DFT results

r²SCAN predicts that HoZr3Ir2 [Pmc21] has an E_form of -0.80 eV per atom.
r2SCAN+rVV10 predicts that the (001) surface of NiTe [P4/nmm] has a work function Φ of 4.75 eV.
r2SCANh predicts that CaV4O9 [P4/n] has a computed VBM–CBM gap of 3.16 eV.
r2SCAN+rVV10 gives RbNpO3 [Pm-3m] a magnetic moment per atom of 0.00 μ_B/atom.